DFT results

Crystal	Space group	System	Method	Remark	Result	experiment
trigonal WSSe	#164	freestanding sheet, 4 layers	DFT (LDA)	-	ionization energy 4.4 eV	-
GaAl3P2As2	Pm	Sn substituting for Ga, 1 in 4	DFT-r2SCAN	-	computed widest gap near the Fermi level 1.317 eV; computed gap between filled and empty levels 0.000 eV	-
δ-HfN	-	point defect P_N, 1 in 16	DFT-PBE	-	density of states within about 0.4 eV of the Fermi level 0.304 states/eV per atom	-
W2MoS3Se3	Cm	sheet, 1 layer	vdW-DF2	doubtful	ionization energy 5.8 eV	-
tetragonal HfZrNb₂O₈	#121	-	DFT-PBE	doubtful	density of states within about 0.4 eV of the Fermi level 0.512 states/eV per atom	-
orthorhombic Lu₂SO₂	#46	-	DFT-PBEsol	-	volume 16 Å³/atom	-
Y2BiO2	I4/mmm	neutral Y vacancy, 25-atom cell	r2SCAN+D3(BJ)-ATM	-	density of states within about 0.4 eV of the Fermi level 0.225 states/eV per atom	-
rhombohedral PbBr₂	#166	freestanding sheet, 2 layers	HSE06@PBE	-	computed smallest direct gap 3.618 eV	bulk PbBr2 (Pnma): band gap 4.23 eV (from exciton spectrum)